O2RbSc, (110) surface slab, about 10 Å thick (on the ordered crystal's own axes), with Na for the outermost Rb | DFT-HSE06 | calculated minimum direct band gap: 4.168 eV
corundum-type V2O3 (R-3c) | r2SCAN+D3(BJ) | calculated bandgap energy: 0.00 eV; vs experiment: V2O3 (phase not stated): band gap 0.66 eV (70 K)
Mo4S4SeTe3 (Cm), neutral Te-on-Mo antisite (next to 4 S and 2 Te), 24-atom cell, from the pure elements | r2SCAN+rVV10 (remark: doubtful: it includes the strain energy of another functional's geometry) | formation energy E_f: 5.22 eV
Ca3P3STe2Y3 (Cm) | DFT-PBEsol | heat of formation: -1.64 eV per atom
GaGe5Mn6Sc (P-6m2), neutral missing Ge atom (VGe) (site 1 of 4), 39-atom cell | DFT (LDA) | density of states within about 0.4 eV of the Fermi energy: 0.861 states/eV per atom | spin polarisation of the electronic states near the Fermi level: 21.94 % | largest single-site spin moment (m_max): 1.979 μB
O8Sr6Ta (Fm-3m), Pb dopant on a Sr site (PbSr), 1 in 12 | DFT-PBEsol | density of states within about 0.4 eV of the Fermi energy: 0.087 states/eV per atom
Ga2Se2Te (I4_1md), Cl dopant on a Te site (ClTe), 1 in 8 | DFT (LDA) (remark: doubtful: it includes the strain energy of another functional's geometry) | ΔE_sub: -0.16 eV
CsLi2H3O3 (P21/m), P substituting for O (site 2 of 3), 8.33% P | GW (G₀W₀@r2SCAN) (remark: doubtful) | calculated max. energy gap near E_F: 3.158 eV
(010)-oriented AlCuNi surface (Cmcm), 11.7 Å film | DFT-PBEsol (remark: doubtful) | density of states within about 0.2 eV of the Fermi energy: 0.485 states/eV per atom
GaIn2Sb3 (Cm), neutral missing Ga atom (VGa), 30-atom cell | DFT-r2SCAN (remark: doubtful: the moment doesn't fit the electron count, so bands are partly filled on this k-mesh) | total spin magnetic moment of the cell: 0.548 μB | largest single-site spin moment (m_max): 0.060 μB
LiOsCl6 (C2/m) | DFT-HSE06 | calculated max. energy gap near E_F: 1.916 eV | calculated HOMO-LUMO energy gap ΔE_HL: 1.916 eV | largest single-site spin moment (m_max): 1.886 μB
Ag3AuLa4Si4 (Imm2) | DFT-PBEsol | heat of formation: -0.66 eV per atom
ordered Sn0.5Ge0.5Se0.5Te0.5 (P3m1), neutral Ge antisite on the Te site (GeTe) (site 2 of 3), 48-atom cell | DFT (LDA) | calculated max. energy gap near E_F: 0.269 eV | calculated HOMO-LUMO energy gap ΔE_HL: 0.000 eV
VMoF6 (R-3) | PET-OMat-S (machine-learned potential) (remark: without LO-TO splitting) | highest phonon wavenumber at q = 0 (without LO–TO splitting): 589 cm⁻¹
ordered KInAs0.75P0.25 (P1) | DFT-PBEsol (remark: doubtful: it relaxed to a cell whose proportions differ from the given one's by over 8%) | heat of formation: -0.40 eV per atom
MgSn2Sb2 (Cmc21) | DFT-PBEsol | V/N: 27.4 Å^3/atom
LaInZnTe3 (P21/m) | DFT-HSE06 | calculated minimum direct band gap: 1.235 eV | directionally averaged hole effective mass (harmonic mean): 0.427 m0
(110)-oriented Ca2N5W2 surface (C2/m), 14.0 Å film | rMS-RPBEl | CBM depth below vacuum: 1.47 eV
Sb6SeTe8, neutral missing Te atom (VTe) (site 2 of 4) in a sheet, 30-atom cell | DFT-HSE06 | calculated max. energy gap near E_F: 0.950 eV | calculated HOMO-LUMO energy gap ΔE_HL: 0.950 eV
N2Pt (Pa-3), Y dopant on a Pt site (YPt), 1 in 8 | DFT-HSE06 (remark: doubtful: it includes the strain energy of another functional's geometry) | ΔE_sub: -0.92 eV
(110)-oriented As4La5S surface (I4/mmm), 12.1 Å film | DFT-HSE06 | work function Φ: 3.05 eV
(110)-oriented BaPdSb2Zn surface (P4/nmm), 4.8 Å film | vdW-DF2 (remark: doubtful: it includes the strain energy of another functional's geometry) | surface energy σ: 0.50 J/m^2
Li17CoO18 (Cm), close pair | MACE-MPA-0 (machine-learned potential) (remark: doubtful: the cells may differ in a second way, such as a distortion that only some of them made, so their differences needn't come from the stated change) | binding energy E_b of the defect pair (negative for attraction): -2.004 eV
rock-salt ScP (Fm-3m), Te substituting for P, 1 in 27 | HISS | density of states within about 0.4 eV of the Fermi energy: 0.077 states/eV per atom
IrRh5Sn8 (P-1) | DFT-PBEsol | heat of formation: -0.41 eV per atom
AlCuTe2 (I-42d), Rh dopant on an Al site (RhAl), 1 in 8 | DFT-HSE06 | calculated max. energy gap near E_F: 1.126 eV | calculated HOMO-LUMO energy gap ΔE_HL: 0.000 eV; vs experiment: undoped AlCuTe2 (chalcopyrite, I-42d): band gap 2.06 eV (300 K)
(100)-oriented CdCl3FRb2 surface (Immm), 11.1 Å film | HSE12s (remark: doubtful: it includes the strain energy of another functional's geometry) | surface energy σ: 0.25 J/m^2
(10-10)-oriented Hf6PtSe2 surface (P-62m), 6.4 Å film | DFT-PBEsol | density of states within about 0.2 eV of the Fermi energy: 1.041 states/eV per atom
TaNbAsP (P1), neutral P-on-As antisite (next to 2 Nb and 4 Ta), 24-atom cell | DFT-PBEsol | density of states within about 0.4 eV of the Fermi energy: 0.219 states/eV per atom
As2Cd (I4_122), Pd dopant on an As site (PdAs), 1 in 16 | r2SCAN+D3(BJ)-ATM | ΔE_sub: 1.57 eV
SeTa2 (P4/nmm), Ir dopant on a Ta site (IrTa) (13-fold site), 1 in 16 | rVV10 | density of states within about 0.4 eV of the Fermi energy: 0.568 states/eV per atom
Sr5CaZn6 (Cmmm) | AM05 | density of states within about 0.4 eV of the Fermi energy: 0.627 states/eV per atom